Computed values

At the r2SCAN+rVV10 level, a Ti atom (in C6H18N3Ti; bonded to 3 N, and to 3 N of the surface) of the adsorbed product of the step N-Ti(NEtMe)3* + NH3 → N-Ti(NH2)(NEtMe)2* + HNEtMe (earlier: Ti(NEtMe)4 binds at N-H and loses NEtMe as HNEtMe) on NH-terminated TiN(111) (1 ML of NH on the sites of the next N layer) (adsorption density 1.08 nm⁻²) (remark: an idealized termination; the product may have lower forms) shows a shortest bond length Ti-N of 1.97 Å, a longest bond length Ti-N of 1.98 Å, a shortest bond length Ti-N (to the surface) of 2.08 Å, a longest bond length Ti-N (to the surface) of 2.44 Å and a height above the adsorbate-free surface's top heavy atom of 1.6 Å.